DFT results

Formula	Space group	System	Theory	Remark	Result
Hf3Cu2Ag	Fd-3m, no. 227	-	r2SCAN meta-GGA	-	energy of formation -0.01 eV per atom
BaRu2As2	P4/nmm, no. 129	-	r2SCAN meta-GGA	-	density 8.12 g/cm³; energy above competing phases 295 meV/atom; cohesive energy 4.59 eV/atom; states at Fermi level 0.49 per eV per atom
AcSi3	R-3m, no. 166	-	r2SCAN meta-GGA	-	bulk modulus 71 GPa
Ni4Ga3Sb(110)	Im-3m, no. 229	-	r2SCAN meta-GGA	on the NiGa side of (110), next to Ga and Ni	energy of H2's fragments side by side in r2SCAN -0.03 eV
BaHf2SnS6	P21/m	(102) surface	r2SCAN+rVV10	-	surface energy 0.54 J/m²
Sc2Mo3O12	P-421m, no. 113	technetium-for-molybdenum substitution (Tc_Mo)	the study of a defect in HSE06 (with r2SCAN's lattice and size correction)	-	dopant donor level below the conduction-band bottom, by HSE06 1.40 eV; defect's acceptor level by HSE06, above the valence-band top 4.00 eV; defect's deepest level by HSE06, from the nearer band edge 1.40 eV
Ta11W5Sn(001)	P4/nmm, no. 129	-	r2SCAN+rVV10	-	surface energy 0.53 J/m²
NaLiTi7C6N2	P3m1	no spin	r2SCAN meta-GGA	-	density 4.07 g/cm³; cohesive energy 6.30 eV/atom; states at Fermi level 0.156 per eV per atom
CuAsTe(011)	Pnma, no. 62	-	r2SCAN meta-GGA	-	work function 5.01 eV
TiO2-II(010)	-	on: cation	r2SCAN meta-GGA	-	adsorption energy of H2O on a metal or metalloid ion -1.13 eV; adsorption energy of NH3 on a metal or metalloid ion -1.21 eV; adsorption energy of H2O on a metal or metalloid ion less that of NH3 0.08 eV
CeCu4Cd	F-43m, no. 216	-	r2SCAN meta-GGA	-	energy of formation -0.17 eV per atom
Pt9Al	P-62m, no. 189	-	r2SCAN meta-GGA	-	net moment 0.00 μB per atom
Ca2Hf3O8	P-1	-	HSE06 hybrid DFT	-	net moment 0.00 μB per atom
RbSc2Hf2N5	R-3m, no. 166	-	r2SCAN meta-GGA	-	net moment 0.00 μB per atom
ZnInAsSe	Pmn21, no. 31	-	HSE06 hybrid DFT	-	theoretical least direct gap 1.03 eV; theoretical band gap with spin-orbit coupling 0.98 eV
MnRuIrSi	F-43m, no. 216	-	r2SCAN meta-GGA	-	net moment 0.00 μB per atom
ordered GaGe0.5Si0.5Se	R-3m, no. 166	-	HSE06 hybrid DFT	-	theoretical band gap 1.21 eV
ordered Hg0.5Cd0.5As2O6	C2/m, no. 12	-	r2SCAN+rVV10	-	net moment 0.00 μB per atom
Zr5AgIn2	I4/mcm	(210) surface	r2SCAN meta-GGA	-	work function 3.96 eV
CdIn2GeN4	Pmn21, no. 31	-	r2SCAN meta-GGA	-	volume 14.3 Å³ per atom
Ag15Al8B8Se32Br	P2, no. 3	-	r2SCANh	-	theoretical band gap with spin-orbit coupling 1.67 eV; density 5.35 g/cm³; energy above competing phases 68 meV/atom
HfTaC2	I41/amd	-	r2SCAN meta-GGA	100% if the elements aren't told apart	share of the equilibrium shape on its main form of face 67 %
La7Pd3	P63mc, no. 186	-	r2SCAN meta-GGA	-	shear modulus 11 GPa; Young's modulus 30 GPa
Zr12Sn2TcSiO32	P1, no. 1	-	r2SCAN meta-GGA	-	energy of formation -3.27 eV per atom